- OH-terminated α-Al2O3(0001) with 15.3 bridging OH nm⁻², band of the Mo-O stretch of O bonded to Al and Mo (one mode per cell) at the reacting site before the step O-H* + O-MoF5* → (O)2MoF4* + HF (earlier: MoF6 binds at O-H and loses F as HF), cell area 1.4 nm²: rev-vdW-DF2 (remark: not checked against measurements) out-of-plane IR intensity per cell 41 km/mol
- otherwise H-covered Si(001)-2×1, band of the wag of SiH2 bonded to Cl and Si (one mode per cell) at the reacting site after the step SiH2Cl2(g) → SiH2Cl* + Cl* (at the two atoms of one dimer (bare Si and bare Si)), 2.4 nm² cell: DFT-PBEsol (remark: not checked against measurements; the product may have lower forms) out-of-plane IR intensity per cell 92 km/mol
- hydroxylated m-HfO2(-111) (2.3 terminal OH and 2.3 μ-OH per nm²), band of the antisymmetric Hf-O stretch of O bonded to three Hf (mixed with the bend of OH bonded to two Hf; skeletal bend at Hf bonded to seven O; one mode per cell) at the reacting site after the step O-HfCl3* + H2O → O-HfCl2(OH)* + HCl (earlier: HfCl4 binds at O-H and loses Cl as HCl), cell area 1.3 nm²: DFT-PBEsol (remark: not checked against measurements; the product may have lower forms; rough, from few k-points) I_IR per cell (in-plane, x + y) 180 km/mol
- NH2/NH-terminated β-Si3N4(0001) (6.0 NH2 nm⁻², 6.0 NH nm⁻²), band of the bend of NH bonded to two Si (mixed with the antisymmetric Si-N stretch of NH bonded to two Si; one mode per cell) at the reacting site after the step N-H* + Hf(NMe2)4 → N-Hf(NMe2)3* + HNMe2, cell area 1.5 nm²: r2SCAN+rVV10 (remark: not checked against measurements; the product may have lower forms) out-of-plane IR intensity per cell 23 km/mol
- otherwise hydrogen-terminated 4H-SiC(0001) surface, band of the Si-H stretch of SiH bonded to three C (one mode per cell) at the reacting site before the step Cl* + H* → HCl(g) (at two neighbouring top atoms (Si-Cl and Si-H)), cell area 1.0 nm²: rev-vdW-DF2 (remark: not checked against measurements) out-of-plane IR intensity per cell 11 km/mol
- amorphous SiO2 with 4.1 OH/nm², band of the Si-O stretch of OH bonded to Si (mixed with the motion of the slab's own bonds; 3 modes per cell), cell area 1.5 nm²: r2SCAN+rVV10 (remark: not checked against measurements; one small patch, and a learned potential made the glass) out-of-plane IR intensity per cell 50 km/mol
- bare Ru(0001), band of the bend of CH bonded to two C and Ru (mixed with the C-C stretch of CH bonded to two C and Ru; the 2nd highest in wavenumber of 7 such; one mode per cell) at the reacting site after the step aniline → NHPh* + H* (aniline dissociates at a bond to H), 1.0 nm² cell: DFT-PBEsol (remark: not checked against measurements; the product may have lower forms) out-of-plane IR intensity per cell 0.1 km/mol